[r2SCAN+SOC] δ-Pd2Al3 (P-3m1) (remark: not checked against measurements): λ_ep = 0.196, electron–phonon transport coupling parameter λ_tr for current along a = 0.205, transport EPC constant λ_tr (c axis) = 0.184, Allen-Dynes logarithmic average phonon frequency = 21.7 meV
[rev-vdW-DF2] Ti(CH₃)Cl₂ on the silicon-terminated (021) surface of C49-phase TiSi₂ (lattice parameters a < c < b) (remark: this method missed its lab check; the surface itself rearranges): formation energy ΔE_f with respect to solid titanium and gaseous CH₄, HCl and H₂ = -3.35 eV
[RPBE on rescaled r2SCAN geometries] Ir (Fm-3m), free-standing 0.77 nm thick (100) film, 4 atomic layers, with 6.7 H atoms/nm² adsorbed in an ordered layer on the top face, 300 K, current along [001] (remark: not checked against measurements): ballistic Landauer conductance per width = 17.4 G₀/nm, ballistic Landauer conductance per cross-sectional area G/A = 1.74 ×10¹⁵ S/m², specific ballistic conductance (G/A) divided by its bulk value = 0.864, σ/σ_bulk in the constant relaxation time approximation with τ = τ_bulk = 0.532, G_bal/G_bal,clean along the same crystal direction = 0.790
[r2SCAN+rVV10] bridged organosilica glass (SiCOH) with 25% CH₂ and 75% O bridges (simulated as Si₃₂C₁₆O₄₈H₃₂), reaction Si-O + HCl → Si-Cl + H-O of one molecule with one Si-O bond, at one 1.63 Å bond picked for a low product, with the attacked Si bonded to 3 O and 1 C, and the leaving O to 2 Si at an angle of 148° to the bond, in the product (remark: the glass is a bond-switching model): distance of the departing oxygen atom from the attacked silicon atom = 3.62 Å, d(Si–Cl) between the attacked atom and the Cl from the molecule = 2.06 Å, distance of the transferred hydrogen atom from the molecule's chlorine atom = 2.90 Å, r(leaving O···transferred H) = 0.97 Å
[r2SCAN+rVV10] methylated amorphous SiO2 (a model of SiOCH), with 2.8 Si-CH3 and 1.4 OH per nm², reaction tBuCOOH → O2CtBu* + H* (by O-H scission, opening one of the surface's Si-O bonds; tBuCOOH = pivalic acid), 1.45 nm² cell (remark: not checked against measurements; one patch of a glass that a learned potential made; the slab may have a lower form): adsorbed-product state energy with respect to the isolated reactants = -0.76 eV
[HSE06] 2H-AlN, oxygen–vacancy complex (O_{N}–v_{N}), charge state -1, total spin 1/2, point group approx. Cs: spin population summed over all Al atoms = 0.72 electrons, spin population summed over all N atoms = 0.27 electrons, spin population summed over all O atoms = 0.01 electrons
[a collision-limit estimate on PBE0-D3(BJ) with Lindemann falloff] the gas-phase reaction Zn(C2H5)F → Zn(C2H5) + F (remark: not checked against measurements): log k upper limit (base 10, k in s⁻¹) at 300 °C and 100 Pa N₂ = -29.8
[HSE06-D3(BJ)//r2SCAN+rVV10] clean Ge(001) 2×1, reaction NH3(g) → NH2* + H* (dissociative adsorption) at the two atoms of one dimer (bare Ge and bare Ge), in-plane supercell area 2.56 nm² (remark: not checked against measurements): E_ads before reaction (negative = bound) = -1.16 eV, reaction energy from separated reactants to product = -0.91 eV
[PBEsol] clean 2×1-reconstructed Si(001) surface, band of the symmetric Si-H stretch of SiH2 bonded to Si (one mode per cell) at the reacting site after the step Si2H6(g) → Si2H5* + H* (at the two atoms of one dimer (bare Si and bare Si)), 2.4 nm² per periodic cell (remark: not checked against measurements; the product may have lower forms): surface-normal component of the infrared intensity per cell = 0.1 km/mol
[r2SCAN+rVV10] a free-standing (100) film of 4 cation layers cut from non-polar orthorhombic (Pbcn) ZrO2, indexed on a 5.0 × 5.6 × 5.2 Å cell, bare (remark: not checked against measurements; the Pbcn crystal isn't quite a minimum; the film left that phase as it relaxed, and what it became depends on the search): average bond length in cation layer 1 from the surface (averaged over both surfaces) = 2.087 Å, average bond length in cation layer 2 from the surface (averaged over both surfaces) = 2.144 Å
[transition-state theory on rev-vdW-DF2//r2SCAN+rVV10] otherwise unpassivated GaN(101̄0) surface, reaction N2H4(g) + H* → N2H3* + H2(g) (exchange with a surface group; the molecule's H atom bonds to the surface group's H atom, and the rest of the molecule stays on the surface) at a surface Ga atom, in-plane supercell area 1.32 nm² (remark: not checked against measurements; the barrier may be largely the molecule's release from another site): log10 of the reaction rate per free site in s⁻¹ from the gas at 1 Torr and 700 °C = 1.3, log10 of the reaction rate per free site in s⁻¹ from the gas at 1 Torr and 900 °C = 1.3, log10 of the reaction rate per free site in s⁻¹ from the gas at 1 Torr and 1100 °C = 1.4, log k (base 10, s⁻¹) referenced to the adsorbed state, T = 700 °C = 3.4, log k (base 10, s⁻¹) referenced to the adsorbed state, T = 900 °C = 5.2, log k (base 10, s⁻¹) referenced to the adsorbed state, T = 1100 °C = 6.4
[PBE0-D3(BJ)/SMD//B3LYP-D4] reaction of aqueous H₃PO₄ with SiH(SiH₃)₂-H (a cluster model of silicon) that breaks the Si-H bond, extra explicit H2O: 3, etchant: 1 mol/L, pathway: direct, no adduct (remark: this method missed its lab check): free energy of the pre-reaction complex with respect to the isolated reactants at 25 °C = 29.3 kJ mol⁻¹, Gibbs energy of activation Δ‡G from separated reactants (silicon–oxygen bond formation, silicon–hydrogen bond cleavage and 2 hydrogen transfers, T = 25 °C) = 103.8 kJ mol⁻¹, Gibbs free energy of the product complex relative to the separated reactants at 25 °C = -18.4 kJ mol⁻¹